Simulation summary

Task: estimate the MS-PBEl result for Ba3Sr3B2P2O6 (P-6m2).
Answer: directionally averaged hole effective mass (harmonic mean) 1.084 m₀ and ΔE_mix vs. P63/mmc Sr3BPO3 and P63/mmc Ba3BPO3 14.01 meV per atom

Task: estimate the AM05 result for Mg4TeS3 (P-43m) (remark: doubtful).
Answer: directionally averaged hole effective mass (harmonic mean) 0.733 m₀

Task: estimate the DFT-LDA result for the francium cesium copper fluoride Fr2CsCuF6 (Fm-3m).
Answer: directionally averaged hole effective mass (harmonic mean) 1.828 m₀ and highest spin magnetic moment among all atomic sites 1.054 μB

Q: What does r2SCAN meta-GGA give for Ca4SbTe2Cl (I4/mmm)?
A: The directionally averaged hole effective mass (harmonic mean) is 0.605 m₀.

Task: estimate the DFT (PBEsol) result for CsRbThBaS4 (P2/m) (remark: doubtful).
Answer: directionally averaged hole effective mass (harmonic mean) 0.828 m₀

Q: What does r2SCAN meta-GGA give for Na4GaBr5 (I4/m)?
A: The directionally averaged hole effective mass (harmonic mean) is 0.604 m₀.

Q: What does r2SCAN+D3(BJ) give for KC2S2 (I4/mmm)?
A: The directionally averaged hole effective mass (harmonic mean) is 1.119 m₀.

Q: What does DFT-LDA give for Sr3SSe2 (P-3m1)?
A: The directionally averaged hole effective mass (harmonic mean) is 0.449 m₀, the isotropic shear modulus μ (Hill approximation) is 32.97 GPa, the aggregate Young's modulus Y (VRH) is 81.87 GPa, the elastic stiffness constant C11 is 94.10 GPa and the elastic stiffness constant C12 is 27.08 GPa.

Task: estimate the optB88-vdW+U result for Mg3Zn2S3Se2 (Cm) (remark: doubtful).
Answer: directionally averaged hole effective mass (harmonic mean) 0.555 m₀

Q: What does DFT (PBEsol) give for the indium rhodium fluoride InRhF6 (R-3) (remark: doubtful)?
A: The directionally averaged hole effective mass (harmonic mean) is 5.880 m₀.

Q: What does r2SCAN meta-GGA give for the magnesium cadmium zinc telluride MgCd2ZnTe4 (R3m)?
A: The directionally averaged hole effective mass (harmonic mean) is 0.268 m₀.

Q: What does TASK give for CsGaC2S6 (R-3)?
A: The directionally averaged hole effective mass (harmonic mean) is 1.511 m₀.